DFT results

ordered NbAs<sub>0.5</sub>P<sub>0.5</sub> (No. 44) (+1.5% strain along [001], no Poisson relaxation) was studied in DFT-PBEsol (remark: doubtful), where its density of states within about 0.2 eV of the Fermi energy equals 0.184 states/eV per atom.

Ti<sub>2</sub>CN (No. 166) ((0001) biaxial strain, ε<sub>∥</sub> = +3%, ε<sub>⊥</sub> = 0) was studied in DFT (LDA), where its density of states within about 0.2 eV of the Fermi energy equals 0.342 states/eV per atom and its mean Fermi speed equals 5.723 10⁵ m/s.

ordered WGe<sub>0.5</sub>Si<sub>1.5</sub> (No. 38) (-0.8% (001) biaxial strain) was studied in DFT-PBEsol, where its density of states within about 0.2 eV of the Fermi energy equals 0.123 states/eV per atom, its strain energy per atom equals 2.925 meV atom⁻¹ and its ⟨σ<sub>∥</sub>⟩ (tension positive) equals -4.125 GPa.

InLa<sub>2</sub> (No. 194) (+3% (0001) biaxial strain) was studied in DFT-PBEsol, where its density of states within about 0.2 eV of the Fermi energy equals 1.591 states/eV per atom, its strain energy per atom equals 16.20 meV atom⁻¹ and its ⟨σ<sub>∥</sub>⟩ (tension positive) equals 2.702 GPa.